Computed values

* scandium sulfide Sc$_{3}$S (space group Cmcm), [010] axis strained uniaxially by -3%: PBEsol volume 19.0 Å³/atom
* In4GeO4 (space group Cmc21): SevenNet-l3i5 (machine-learned potential) volume 23.1 Å³/atom